Calculated properties

| Crystal | System | Theory | Remark | Axial hyperfine parameter b for ¹⁸³W (with A∥ = a + 2b) [MHz] |
|---|---|---|---|---|
| baddeleyite-type HfO2 | complex of a W substitutional on Hf and a Sc substitutional on Hf, charge 0, spin 1/2, about C1 symmetry, nucleus: W with 7 O at 1.90 to 2.22 Å, part of the defect and with the most spin | HSE06 hybrid DFT | transition-metal guests' couplings missed their lab check; the orbital term is left out, and may be large; the isotropic part lacks core polarization; in a test radical the isotropic part was over 25% off the all-electron value | 34.9 |